First-principles data

orthorhombic CaZrO3 (Pnma), (121) surface by r2SCAN => surface formation energy 1.37 J/m2
Cu2MgIn2S5 (Cm) by r2SCAN => lattice thermal conductivity along the most conductive direction at room temperature (BTE, r2SCAN) 6.35 W/mK, lattice thermal conductivity enhancement on isotopic purification at room temperature (r2SCAN) 0.45 %